formula & space group & case & theory & remark & result \\
\hline
NaRb$_3$H$_4$ & Pmmm, #47 & +0.5% uniaxial strain along [010] & GGA-PBE & doubtful & hole mass (harmonic mean over directions) 0.854 m_e \\
Ga$_5$AlP$_6$ & Pm, #6 & +3% biaxial strain in the (001) plane & GGA-PBEsol & - & calculated band gap 1.00 eV \\